Compound	Space group	System	Functional	Remark	Result
Sr₃Al₂Ge₄	C2/m	-	DFT (PBEsol)	-	formation enthalpy -0.54 eV per atom
Pt2AuCu	P63/mmc	(11-20) surface, 5.5 Å film	DFT (PBEsol)	-	E_surf 2.00 J/m^2
Co3Ag2PdSb6	R-3	-	HSE06 hybrid DFT	-	calculated band gap 0.00 eV
Co₄Ni₅	I4/mmm	-	MACE-MPA-0 (machine-learned potential)	-	atomic volume 10.9 Å³/atom
Sc₂GeTe₄	C2/m	point defect Pb(Ge), sublattice concentration 1/5	DFT-LDA	-	substitution energy E_sub -0.41 eV
alpha-Cu₃V₂O₈	P-1	-	r2SCAN+rVV10	-	maximum local spin moment 0.691 μ_B
WMo₄S₄Se₆	-	isolated sheet	HSE06 hybrid DFT	doubtful	electron affinity χ 4.08 eV
TaNbCN	P3m1	O substituting for N (site 3 of 3), 1 in 12	PBEsol+DMFT	-	largest screened d-shell local moment in the paramagnetic phase 0.102 μ_B; maximum instantaneous local moment of a d shell 1.631 μ_B
Cd₄ZnS₅	I-4	-	SevenNet-0 (machine-learned potential)	-	K_0 56 GPa
IrPt	P4/nmm	(100) slab, film thickness 6.8 Å	HSE06 hybrid DFT	-	density of electronic states g(E) within roughly 0.2 eV on either side of the Fermi level 0.958 states/eV per atom
Hf₃TiS₂Se₆	C2	-	TASK	-	directional harmonic mean hole mass ⟨1/m_h*⟩⁻¹ 0.296 m_0
ZrTi2Al5	I4/mmm	Si substituting for Al (next to 8 Al and 4 Zr), 1 in 25	DFT (PBEsol)	-	substitution energy E_sub -0.06 eV
Zr6C3O2	C2/m	(110) surface, 14.1 Å film	DFT-LDA	doubtful: it includes the strain energy of another functional's geometry	E_surf 2.95 J/m^2
CsTaSBr4	C2	-	r2SCAN meta-GGA	-	electron band mass 1.42 m_0
Fe₄CoSi	P4/mmm	(101) slab, film thickness 10.6 Å	HSE06 hybrid DFT	doubtful: it includes the strain energy of another functional's geometry	E_surf 2.05 J/m^2
MgAg2SiS4	I-42m	(100) surface, 13.7 Å film	HSEsol	-	calculated smallest direct gap 2.170 eV
Mg4CuO5	I4/mmm	(110) surface, 4.2 Å film	r2SCAN meta-GGA	-	maximum local spin moment 0.660 μ_B
Ir₄Co	C2/m	point defect Cᵢ×, supercell size: 30 atoms	r2SCAN meta-GGA	-	density of electronic states g(E) within roughly 0.4 eV on either side of the Fermi level 0.865 states/eV per atom; near-E_F spin polarization -11.02 %; cell spin magnetic moment 13.82 μ_B; maximum local spin moment 1.976 μ_B
Ta3Au	P4/mmm	neutral Au vacancy, 32-atom cell	AM05	-	density of electronic states g(E) within roughly 0.4 eV on either side of the Fermi level 0.894 states/eV per atom
Sn₂GeS₂Se₄	-	isolated sheet	r2SCAN+D3(BJ)	-	IP 6.22 eV
Pd8GaTe2	P-1	(010) surface, 12.0 Å film	r2SCAN+SOC	-	electron work function 4.59 eV
GaAl₇Sb₇As	Pmm2	-	SevenNet-l3i5 (machine-learned potential)	-	energy of mixing ΔE_mix (reference states: GaAl₇As₈ and GaAl₇Sb₈, both in space group Pmm2) 14.93 meV atom⁻¹
Sc₂MnS₄	C2/m	point defect Fe(Mn), sublattice concentration 1/4	r2SCAN meta-GGA	-	cell spin magnetic moment 1 μ_B; maximum local spin moment 4.415 μ_B
Mn₂FeB₂	P4/mbm	-	PBEsol+SOC	-	density of electronic states g(E) within roughly 0.2 eV on either side of the Fermi level 0.801 states/eV per atom; maximum local spin moment 1.571 μ_B; maximum magnitude of the site-projected orbital moment 0.033 μ_B